Calculations on an arsenic vacancy with F added, close to the interface between Al₂O₃ and As-terminated In₀.₅Ga₀.₅As(001) (top interface Al₂O₃/In₀.₅Ga₀.₅As(001) with As termination, no. 1, 1.1 Å on the In₀.₅Ga₀.₅As side) with DFT-HSE06 (remark: one site in one model) yield a net spin moment (charge state +1) of 1 μB, a length of the F atom's shortest bond, to Al (charge state +1) of 1.673 Å, an intrinsic atomic orbital (IAO) charge of the F atom (charge state +1) of -0.58 e and a largest Hirshfeld spin of one atom, on Ga (charge state +1) of 0.41 μB. Calculations on the C interstitial near the SiO₂/4H-SiC(11̄00) interface (interface 2, 0.6 Å into a-SiO₂, bonds to 1 C + 1 O (q = +2) and to 1 C + 2 Si (q = -2)) with DFT-HSE06 (remark: one site in one model) yield a net spin moment (charge state -2) of 0.00 μB, a length of the C atom's shortest bond, to C (charge state -2) of 1.360 Å and an intrinsic atomic orbital (IAO) charge of the C atom (charge state -2) of -0.52 e. With DFT-HSE06, we obtain for an N vacancy with added H near the interface of Al2O3 on Al0.25Ga0.75N(0001) (1.5 Å into the Al0.25Ga0.75N from interface 1, the Ga face, (0001), of Al0.25Ga0.75N against Al2O3) (remark: one site in one model; its depth differs with its charge) a net spin moment (charge state -1) of 1 μB, a length of the H atom's shortest bond, to Ga (charge state -1) of 1.683 Å, an intrinsic atomic orbital (IAO) charge of the H atom (charge state -1) of -0.23 e and a largest Hirshfeld spin of one atom, on Ga (charge state -1) of 0.27 μB. Calculations on an N vacancy with 2 H atoms added near the interface between Al₂O₃ and GaN(0001) (4.1 Å deep in GaN, interface 1, Ga-face (0001) GaN/Al₂O₃) with DFT-HSE06 (remark: one site in one model) yield a net spin moment (charge state 0) of 1 μB and a largest Hirshfeld spin of one atom, on Ga (charge state 0) of 0.17 μB.